Simulation summary

WSSe, freestanding sheet, 2L, θ = 180°, S-over-hollow registry; DFT-LDA (remark: doubtful); CBM depth below vacuum: 3.59 eV
WSTe, freestanding sheet, bilayer, 0° twist, S atop W; optB86b-vdW (remark: doubtful); CBM depth below vacuum: 3.26 eV
InGaSe2, sheet, two layers, turned 180°, Se over a hollow; DFT-LDA (remark: doubtful); CBM depth below vacuum: 4.83 eV
indium gallium sulfide InGaS₂, freestanding sheet, parallel bilayer, S-on-S stacking; PBE+rVV10L (remark: doubtful); CBM depth below vacuum: 4.93 eV
Sb₂SeTe₂, freestanding sheet, 2L, twist angle 0°, Se aligned over a subsurface Te atom; HSE06 hybrid DFT (remark: doubtful); CBM depth below vacuum: 4.05 eV
InSbSe₂Te, freestanding sheet, 2L, twist angle 0°, Te aligned over a subsurface Se atom; HSE06 hybrid DFT (remark: doubtful); CBM depth below vacuum: 5.60 eV
PtSSe, freestanding sheet, bilayer, 180° twist, Se on top of Pt; PBE+D3(BJ) (remark: doubtful); CBM depth below vacuum: 5.36 eV
zirconium disulphide, freestanding sheet, bilayer, 0° twist, S atop Zr; GGA-PBE; CBM depth below vacuum: 5.55 eV
tungsten(IV) sulfide, freestanding sheet, bilayer, 180° twist, S on top of S; PBE+D3(BJ); CBM depth below vacuum: 3.81 eV
Bi2SeTe2, sheet, two layers, parallel, Te over Bi; r2SCAN meta-GGA; CBM depth below vacuum: 4.42 eV
gallium monotelluride, freestanding sheet, parallel bilayer, Te-on-Te stacking; HSEsol; CBM depth below vacuum: 3.80 eV
moly disulfide, freestanding sheet, bilayer, parallel stacking, S above a hollow site; rev-vdW-DF2 (remark: doubtful); CBM depth below vacuum: 4.37 eV